compound, symmetry, system, theory, remark, net spin moment of the cell [μB]
cubic Rh3Pt, "Pm-3m, #221", "rhodium-site iron, 1 of 24 replaced", r²SCAN, doubtful, 1.36